Computed values

PtPdSi (space group I-4m2, #119) by PBE → B0 184 GPa
In2Ga2SbP3 (space group Fmm2) by PET-MAD-S 1.6 (machine-learned potential) → B0 63 GPa
ordered Hf0.75Zr0.25C (space group Pm-3m, #221) by SevenNet-l3i5 (machine-learned potential) → B0 237 GPa
Ag3CrO4Br (space group P4/nmm, #129) by PET-MAD-S 1.6 (machine-learned potential) → B0 58 GPa
NbV5Sn2 (space group P-4m2) by PET-MAD-S 1.6 (machine-learned potential) → B0 152 GPa
Hg7Se2Te5 (space group Cm, #8) by MACE-MPA-0+D3(BJ) (machine-learned potential) → B0 39 GPa
MgHgZnTe3 (space group P3m1, #156) by PBEsol → B0 42 GPa
Ta3MoGe4Si4 (space group I4mm, #107) by MACE-MPA-0 (machine-learned potential) → B0 160 GPa
Ga3Al4P2As5 (space group Cm, #8) by PET-MAD-S 1.6+D3(BJ) (machine-learned potential) → B0 72 GPa
rock-salt indium(III) nitride by LDA → B0 183 GPa [measured: bulk modulus 170 GPa (rocksalt)]
TaSiC2 (space group P63mc, #186) by SevenNet-l3i5 (machine-learned potential) → B0 183 GPa
AgCu (space group P3m1, #156) by EAM (force field) → B0 139 GPa
ordered Sn0.5Ge0.25Si0.25O2 (space group Pm, #6) by SevenNet-0 (machine-learned potential) → B0 212 GPa
HfTiN (space group Cmmm, #65) by PET-OMat-S (machine-learned potential) → B0 194 GPa
ordered MgSiAs1.5P0.5 (space group C2, #5) by PET-OMat-S (machine-learned potential) → B0 61 GPa
InGaScAlO6 (space group R3, #146) by MACE-MPA-0 (machine-learned potential) → B0 183 GPa
ordered Ge0.375Sn0.375Si0.25 (space group Cm, #8) by PBE → B0 51 GPa
PtNi6 (space group C2/m) by PET-OMat-S (machine-learned potential) → B0 206 GPa
TiSiO4 (space group Cmmm) by rigid-ion Morse (force field) → B0 268 GPa
Cs2Pd2PtSe4 (space group Fmmm, #69) by MACE-MPA-0 (machine-learned potential) → B0 19 GPa
Ta2VC3 (space group Immm, #71) by PET-MAD-S 1.6 (machine-learned potential) → B0 250 GPa
ordered MgSi0.5Ge0.5O3 (space group Cm, #8) by PBEsol → B0 129 GPa
ordered Mg0.25Hg0.75S (space group P3m1, #156) by PBEsol → B0 59 GPa
Al2PO5 (space group P-1, #2) by SevenNet-l3i5+D3(BJ) (machine-learned potential) → B0 110 GPa